Simulation summary

indium zinc oxide (amorphous, 2 In per 1 Zn), O atom (bonded to 1 In and 3 Zn at 1.93 to 2.24 Å), defect-free quenched configuration #6; r2SCAN with semicore states (remark: such values missed their lab check; a learned potential made the glass); nuclear quadrupole coupling constant C_Q of ¹⁷O 1.20 MHz
N on O's site with added F near the interface of amorphous HfO2 on amorphous In2O3, 2.3 Å into the amorphous In2O3 from interface 1; HSE (remark: one site in one model); total spin magnetic moment (q = +4) 0.00 μ_B
cubic yttrium oxide, Ge-for-Y substitution adjacent to an Al-for-Y substitution (Ge_Y–Al_Y), charge +1, on the Y site with 6 O at 2.28 Å and the Y site with 6 O at 2.25 to 2.33 Å, atom: Ge with 4 O at 1.78 to 1.83 Å, part of the defect; PBEsol ΔSCF on r2SCAN geometries (remark: such values missed their lab check); Ge 2p XPS chemical shift vs. Ge on the Y site (q = +1) -0.17 eV
hafnium oxide in Pca2₁, no. 29, Zr-for-Hf substitution adjacent to a Si-for-Hf substitution (Zr_Hf–Si_Hf), charge -1, spin 1/2, about C1 symmetry, nucleus: Si with 3 O at 1.68 to 1.71 Å, part of the defect and with the most spin; r2SCAN on HSE06 geometries (remark: the electron may be partly the host's own; the isotropic part lacks core polarization); ²⁹Si isotropic hyperfine coupling constant -1754 MHz; axial component b of the ²⁹Si hyperfine tensor (A∥ = a + 2b) -57.6 MHz
wurtzite gallium nitride in P6₃mc, no. 186, N-site vacancy adjacent to a P-for-N substitution (V_N–P_N), charge -1, Cs symmetry, local vibrational mode: the 2nd highest of 3, in a phonon gap; PBEsol at r2SCAN's lattice (remark: its lab check passed, but had no case like this); harmonic vibrational wavenumber 426 cm⁻¹
atomic F on the ferromagnetic Ni(111) surface, the most weakly bound atom of an adsorbed layer of 10.5 F atoms/nm² (5 per cell), with the others left on the surface, most stable site; rev-vdW-DF2; maximal host-lattice displacement u_max produced jointly by all F atoms in the cell 0.14 Å; lattice distortion energy of the host per cell, induced by all F atoms together 0.18 eV
wurtzite aluminum nitride, N self-interstitial adjacent to a B-for-Al substitution (Nᵢ–B_Al), charge -1, Cs symmetry, local vibrational mode: the 3rd highest of 3, in a phonon gap; r²SCAN (remark: its lab check passed, but had no case like this); isotopic shift in harmonic frequency on replacing the defect's ¹⁴N with ¹⁵N -2.0 cm⁻¹
adsorbate-free Cu(111), surface Cu atom (bonded to 9 Cu, and to Al of the adsorbate; level with the adsorbate-free surface's top heavy atom; one of 3 alike) beside intact adsorbed AlMe, 1.14 nm⁻² coverage; r2SCAN on r2SCAN+rVV10 geometries; net Bader charge of the copper atom in the ground state -0.35 e; Bader charge on Cu in the core-hole state, including the charge of the hole 0.17 e
bare Ru(0001), band of the rock of CH3 bonded to C (4 modes per cell) at the reacting site after the step ZnEt* → Zn* + Et* (earlier: ZnEt2 dissociates at its bond to Et), 1.0 nm² cell; rev-vdW-DF2 (remark: not checked against measurements; the product may have lower forms); infrared intensity per cell for polarization perpendicular to the surface 0.4 km/mol
single Fe atom adsorbed at the B step edge (triangular microfacet) of Ir(111); transition-state theory on PBEsol with r2SCAN+rVV10's prefactor (remark: the same calculation in r2SCAN+rVV10 missed its lab check on barriers); hopping rate per path along the step edge, at its foot, at 25 °C 380 s⁻¹; hopping rate per path along the step edge, at its foot, at 100 °C 36000 s⁻¹; hopping rate per path along the step edge, at its foot, at 250 °C 6.5e+06 s⁻¹; hopping rate per path along the step edge, at its foot, at 400 °C 1.2e+08 s⁻¹
an O vacancy with added NH near the interface of orthorhombic Hf0.5Zr0.5O2(100) on amorphous Al2O3, 0.0 Å into the amorphous Al2O3 from interface 1; TASK (remark: one site in one model; the passivant doesn't stay bonded at the defect; the same calculation in HSE06 missed its lab check); Et − EV (+2/0, o-Hf₀.₅Zr₀.₅O₂) 1.07 eV
bare NiAl(110), ordered monolayer of the amine C12H27N (R-NH2 → RNH2*, R = dodecyl); optB88-vdW on rev-vdW-DF2 geometries (remark: not checked against measurements; a small difference, which magnifies errors); ΔE per added molecule (3.46 → 4.33 molecules/nm², ΔE < 0 favorable) -1.9 eV
Si-terminated NiSi₂(111) with subsurface interstitial F, F coverage 9.8 atoms/nm² (5 per cell), most weakly bound atom at its most stable site 2.58–5.16 Å below the surface, the rest staying adsorbed; rev-vdW-DF2; F height above the topmost atoms of the clean surface -5.43 Å; F–Si nearest-neighbour distance 2.32 Å; F–Ni nearest-neighbour distance 2.73 Å; distance between F and its nearest F neighbour in the adsorbed layer 7.34 Å; F Bader charge -0.90 e
(001)-oriented polar orthorhombic ZrO₂ (space group Pca2_1) between short-circuited (110)-oriented molybdenum electrodes, 8 cation planes thick, bcc Mo strained to fit the film, abrupt single-domain model, polarization counted from cubic fluorite, with 1/2 O added for each outermost cation at its top interface, at the top electrode; r2SCAN+rVV10 (remark: this method missed its lab check; includes any change in the interface's bonding); change in electron Schottky barrier height on polarization reversal (P away from minus toward the electrode) -0.10 eV; effective screening length λ_eff -0.008 Å
gas-phase abstraction Rh(MeCp)(chd) + O → Rh(cyclo[CH2CHCHCHCHCH])(MeCp) + OH, chd: 1,3-cyclohexadiene; ωB97M-V//ωB97X-D3(BJ); ratio of the Eckart tunneling-corrected to the uncorrected rate constant for the highest TS at 100 °C 1; ratio of the Eckart tunneling-corrected to the uncorrected rate constant for the highest TS at 200 °C 1; ratio of the Eckart tunneling-corrected to the uncorrected rate constant for the highest TS at 300 °C 1; ratio of the Eckart tunneling-corrected to the uncorrected rate constant for the highest TS at 400 °C 1
perovskite BaTiO3 with 1 Bi for Ba and 1 K for Ba in 8 formula units, lowest arrangement found, stress-free, space group P4mm, pseudocubic axes a ≤ b ≤ c; LDA (remark: the same calculation in r2SCAN+rVV10 missed its lab check; functionals give different space groups; the cell is polar, so this may be a frozen ferroelectric's response); soft TO mode frequency for E ∥ a 53 cm⁻¹; soft-mode frequency along the b axis 53 cm⁻¹; wavenumber of the soft transverse optical phonon polarised along c 180 cm⁻¹; fraction of the a-axis ionic permittivity due to the soft mode 0.61; relative weight of the soft mode in the phonon part of the permittivity (E ∥ b) 0.61; Δε_soft/ε_ion along c 0.24
elementary step HfF₃* → HfF₂* + F* at the Hf/N-terminated (100) surface of HfN; optB88-vdW//rev-vdW-DF2 (remark: the same calculation in rev-vdW-DF2 missed its lab check); activation barrier relative to the adsorbed reactant 0.99 eV
β-Ga2O3 in C2/m, Os on Ga's site, charge +1, spin 1, on the Ga site with 6 O at a mean 2.00 Å, about Cs symmetry, nucleus: Os with 6 O at 1.96 to 2.06 Å, part of the defect and with the most spin; PBEsol on HSE06 geometries (remark: transition-metal guests' couplings missed their lab check; the orbital term is left out, and may be large; the isotropic part lacks core polarization); ¹⁸⁹Os hyperfine anisotropy (A∥ − A_iso)/2 42.5 MHz
α-cristobalite SiO2(101) with 4.9 single silanols per nm², band of the O-H stretch of weakly hydrogen-bonded OH bonded to Si (the higher in wavenumber of 2 such; one mode per cell) at the reacting site after the step Hf-O-H* + AlMe3 → Hf-O-AlMe2* + CH4 (earlier: HfCl4 binds at O-H and loses Cl as HCl, then H2O replaces the grafted group's Cl with OH, releasing HCl (three times)), 1.6 nm² cell; rev-vdW-DF2 (remark: the product may have lower forms); average length of the bonds undergoing the stretching vibration 0.976 Å
HO₂⁻ cleavage of the Si–N bond in Si(NHSiH₃)₂(OH)–NHSiH₃ (Si3N4 cluster model) in aqueous solution, without O–O bond scission, 3 additional explicit H₂O, etchant at 1 mol L⁻¹, associative reaction path; LC-ωPBE-D3(BJ)/SMD//B3LYP-D4 (remark: this method missed its lab check; in ωB97M-V/SMD it lies below a neighboring minimum, so is no barrier from that side); free energy of the third transition state (Si-N bond breaking) with respect to the isolated reactants at 25 °C 36.9 kJ mol⁻¹
Fe adatom on bare ZrN(100); transition-state theory on rev-vdW-DF2 with r2SCAN+rVV10's prefactor (remark: the same calculation in r2SCAN+rVV10 missed its lab check on barriers; the program warned about an electronic state); rate constant k_hop(25 °C) per path, easiest direction 0.014 s⁻¹; rate constant k_hop(100 °C) per path, easiest direction 12 s⁻¹; rate constant k_hop(250 °C) per path, easiest direction 29000 s⁻¹; rate constant k_hop(400 °C) per path, easiest direction 2.2e+06 s⁻¹
2H-MoTe₂ (P63/mmc) with 6.25% of the Te atoms replaced by Br (1.6×10²¹ cm⁻³), bulk layered, fixed cell of the undoped crystal (r2SCAN+rVV10), periodic neutral dopants, mirror-only m site, SOC excluded; LAK on r2SCAN+rVV10 geometries (remark: not checked against measurements; another form is close in energy, and other methods may prefer it); computed centre of gravity of the majority-spin impurity band in the band gap above the top of the valence band 0.44 eV; computed bottom of the majority-spin impurity band in the band gap, measured from the valence band maximum 0.20 eV; computed energy from the top of the valence band to the top of the majority-spin impurity band within the bandgap 0.61 eV; filling fraction of the dopant-induced majority-spin band in the gap 100 %; Br character of the majority-spin in-gap impurity band 4 %; degree of localisation of the majority-spin in-gap impurity band on the atoms neighbouring Br 70 %
clean InN(0001) surface with indium adatoms in a (2×2) arrangement, reaction C3H8(g) → CH(CH3)2* + H* (dissociative adsorption; CH(CH3)2 goes to the In adatom and H to the In rest atom) at an adatom and the nearest rest atom (bare In and bare In), 1.30 nm² supercell; r2SCAN+rVV10 (remark: not checked against measurements; its electronic state is in doubt; the path was followed in a higher electronic state; the surface has already gained unpaired spins); adsorption energy prior to reaction, negative for binding -0.44 eV
Cu₂Al₃ in P3̄m1, no. 164, substrate-free layer, 1.14 nm thick, parallel to the (101̄0) plane, 10-atomic-layer slab, Al termination on both surfaces, 300 K, current ∥ [0001]; RPBE on rescaled r2SCAN geometries (remark: not checked against measurements); ballistic conductance per unit width for a Fermi level shift of -0.2 eV 6.56 G₀/nm; ballistic conductance per unit width for a Fermi level shift of -0.1 eV 6.28 G₀/nm; ballistic conductance per unit width for a Fermi level shift of +0.1 eV 5.39 G₀/nm; ballistic conductance per unit width for a Fermi level shift of +0.2 eV 5.99 G₀/nm
silicon dangling bond back-bonded to three oxygen atoms near the interface of SiO₂ with Si(001), 3.1 Å into the amorphous SiO2 from interface 1, total charge 0, reaction: Si• + H2O → Si-OH + H; HISS (remark: one path at one site in one model; the bonds that change differ from those named; the released atom ends up bonded, not free; not checked against measurements); reverse barrier 1.81 eV
wurtzite zinc oxide in P6₃mc, no. 186, Li-for-Zn substitution adjacent to an Ag-for-Zn substitution (Li_Zn–Ag_Zn), charge 0, spin 1, about Cs symmetry, nucleus: Zn with 4 O at 1.92 to 2.01 Å, 3.34 Å from the atom with the most spin, mean of 2 alike; PBEsol on HSE06 geometries (remark: the isotropic part lacks core polarization); a_iso(⁶⁷Zn) -3.65 MHz; ⁶⁷Zn dipolar hyperfine coupling T (A∥ = a_iso + 2T) -0.67 MHz
ScAl in Pm3̄m, no. 221, substrate-free layer, 1.18 nm thick, parallel to the (100) plane, 7-layer slab, Al-terminated on both sides; r²SCAN; Fermi-level DOS per atom 0.309 states/(eV atom)
4-atom rhenium cluster on the (111) surface of platinum, best structure from the search, no reaction with the substrate; r2SCAN+rVV10 (remark: this method missed its lab check; the program warned about an electronic state); energy released per atom when isolated adatoms aggregate into the cluster (positive if exothermic) 1.06 eV; energy required to detach a single atom from the cluster onto the bare surface as an isolated adatom 1.70 eV; energy per metal atom referenced to the bulk phase of the metal 1.69 eV; cohesive energy per atom of the adsorbed cluster, including its bonding to the surface, vs. free atoms (positive = bound) 6.27 eV; fragmentation energy, N → 2 + 2 atoms, both fragments adsorbed 2.24 eV
Al_i in amorphous As₂Se₃, ensemble mean over amorphous models, lowest-energy site in each; PBEsol on r2SCAN geometries (remark: not checked against measurements; a learned potential made the glass; the guest binds to a flaw of the glass in some cells; a charge between them is left out, as it didn't stay on the guest); E(3+/+) - E_VBM 0.00 eV
oxygen vacancy near the a-La₂O₃/a-SiO₂ interface, interface 2, depth 4.6 Å into a-SiO₂, 2 silicon neighbors; HSE (remark: one site in one model); total spin magnetic moment (q = +1) 1 μ_B; minimum Si–Si distance across the vacancy (q = +1) 3.65 Å; largest atomic Hirshfeld spin population, on Si, charge state +1 0.62 μ_B
amorphous In2O3, O atom (bonded to 4 In at 2.14 to 2.33 Å), defect-free, quenched sample 5; LAK on r2SCAN geometries (remark: such values missed their lab check; a learned potential made the glass); nuclear quadrupole coupling constant C_Q of ¹⁷O -1.74 MHz
gallium on the aluminum site near the Al₂O₃/Al₀.₂₅Ga₀.₇₅N(0001) interface, Ga-face (0001) Al₀.₂₅Ga₀.₇₅N/a-Al₂O₃ interface 1, site 4.8 Å into the Al₂O₃, bonded to 4 O; HSE (remark: one site in one model; one charge is only metastable; the glass itself may hold the carrier; this method missed its lab check; includes rebonding); total mass-weighted displacement, 0/-2 13.1 amu^½ Å